Calculated properties

Compound & Symmetry & Case & Method & Remark & Isotropic hyperfine parameter a for zirconium-91 [MHz] \\
\hline
monoclinic zirconium oxide & P21/c, no. 14 & Cu_{Zr} defect, charge 0, spin 1/2, about C1 symmetry, nucleus: Zr with 7 O at 2.04 to 2.27 Å, 4.74 Å from the atom with the most spin & PBEsol on HSE06 geometries & hardly checked against measurements for such a metal; the isotropic part is numerically unsure by about 3 MHz; the isotropic part lacks core polarization & -3.74 \\